Calculated properties

With B3LYP-D4/C-PCM, we obtain for the aqueous oxidation of the Si-As bond of SiH2(OH)-AsH2 (a cluster model of arsenic-doped silicon) by peracetic acid with HF (3 extra waters included explicitly, relative to the preassociated etchant at 1 M, multistep oxidation path) (remark: this method missed its lab check) a Gibbs free energy rise ΔG (25 °C, between the two barrier-defining points of ωB97M-V) of 69.9 kJ/mol.
With B3LYP-D4/C-PCM, we obtain for the aqueous CH3C(O)OOH oxidation of Si-C in Si(OH)2F-CH3, a cluster model for low-k organosilicate glass (microsolvated by 3 additional H2O, c(etchant) = 1 mol/L, oxidation in multiple steps) (remark: this method missed its lab check; B3LYP-D4 and ωB97M-V disagree, so the saddle may be misplaced) a Gibbs free energy rise ΔG (25 °C, between the two barrier-defining points of ωB97M-V) of 116.9 kJ/mol.
Calculations on the aqueous cleavage of the Ge-Ge bond of Ge(OH)-Ge at a corner of a ten-atom cage cut from germanium and capped with H, as on a (111) face (a cluster model of germanium) by water (associative mechanism, in pure water, 3 extra water molecules treated explicitly) with B3LYP-D4/C-PCM (remark: this method missed its lab check; ωB97M-V's barriers for Ge and SiGe are far above those from measured etch rates) yield a Gibbs free energy rise ΔG (25 °C, between the two barrier-defining points of ωB97M-V) of 142.4 kJ/mol.